TiIrSi (Pnma), Cr incorporated on the Ti sublattice (Cr_Ti), 1 in 8; HSE06 (remark: doubtful: the cell isn't fully relaxed); density of states within about 0.4 eV of the Fermi level: 0.292 states/eV per atom; spin polarisation near the Fermi level: -24.02 %; net spin moment of the cell: 1.689 μB; largest spin moment on one atom: 3.420 μB
Pd4NiAlP (P4/mmm), neutral Ni interstitial, 28-atom cell, from the pure elements; PET-OMat-S (machine-learned potential); defect formation energy: 1.31 eV
W3B (Cmcm), neutral W vacancy (V_W) (11-fold site), 24-atom cell, B-rich; BLYP (remark: doubtful: it includes the strain energy of another functional's geometry); defect formation energy: 1.43 eV
Ge2Si (C2), neutral Ge vacancy (V_Ge) (site 2 of 4), 24-atom cell, Si-rich; PET-OMat-S (machine-learned potential); defect formation energy: 2.17 eV
SrPdAgSi2 (100) (I-4m2), 8.7 Å film; vdW-DF3-opt2 (remark: doubtful: it includes the strain energy of another functional's geometry); surface energy: 1.16 J/m²
TiNi3Al4 (100) (I4/mmm), 9.7 Å film; SevenNet-0 (machine-learned potential); surface energy: 1.32 J/m²
B1 americium phosphide (110), 10.0 Å film; HSE06 (remark: doubtful: it includes the strain energy of another functional's geometry); surface energy: 0.76 J/m²
BaMg3 (P63/mmc); PBEsol; lattice constant a: 7.427 Å; lattice constant c: 5.371 Å; density: 2.721 g/cm³; mean distance to the nearest neighbour: 3.317 Å; shortest distance between two atoms: 3.215 Å
ordered Cs0.5Rb0.5Cd0.5Hg0.5Sb (P3m1), Zn incorporated on the Hg sublattice (Zn_Hg), 1 in 4; r2SCAN+D3(BJ)-ATM (remark: doubtful: it includes the strain energy of another functional's geometry); substitution energy: 0.04 eV
ZrMnRh2 (Fm-3m), neutral Mn-on-Rh antisite, 32-atom cell, from the pure elements; PBEsol; defect formation energy: 1.64 eV
Mg2HgSe3 (Cc), (010) surface, 6.4 Å film; r2SCAN; electron affinity: 3.85 eV
V5W4Ru, (101)-cut slab, about 9 Å thick ({510} on the underlying cubic axes); PBEsol; lattice constant a: 3.030 Å; lattice constant b: 15.51 Å; mean distance to the nearest neighbour: 2.538 Å; height between the outermost atoms: 7.966 Å
Ca2MgZn4Ge3 (P-4m2), neutral Ca vacancy (V_Ca), 30-atom cell; HSE06; density of states within about 0.4 eV of the Fermi level: 0.213 states/eV per atom
La8PtAs3Te4 (R-3m), S incorporated on the Te sublattice (S_Te) (site 1 of 2), 1 in 8; HSE06; substitution energy: -0.46 eV
CaSc4Ni5 (101) (P4/mmm), 12.4 Å film; HSE06; density of states within about 0.2 eV of the Fermi level: 0.503 states/eV per atom
Hf3Mn2Ir (P4/mmm); r2SCAN; density of states within about 0.4 eV of the Fermi level: 0.635 states/eV per atom; spin polarisation near the Fermi level: -59.45 %; largest spin moment on one atom: 0.644 μB